DFT results

When rutile MoO2 [P42/mnm] is calculated with SCAN (remark: doubtful: it includes the strain energy of another functional's geometry), the relative total energy (Fd-3m phase taken as zero) is -389.5 meV/atom.
We ran LAK on berndtite (SnS2) [P-3m1] (remark: doubtful: it includes the strain energy of another functional's geometry) and found that its relative total energy (Fd-3m phase taken as zero) is 4.95 meV/atom.
We ran MACE-MPA-0 (machine-learned potential) on willemite-II Si3N4 and found that its relative total energy (Fd-3m phase taken as zero) is -33.04 meV/atom.
We ran PBEsol on MgAg2 [P63/mmc] and found that its relative total energy (Fd-3m phase taken as zero) is 0.20 meV/atom.
We ran r2SCAN+D3(BJ) on rutile GeO2 [P42/mnm] (remark: doubtful: it includes the strain energy of another functional's geometry) and found that its relative total energy (Fd-3m phase taken as zero) is -314.0 meV/atom.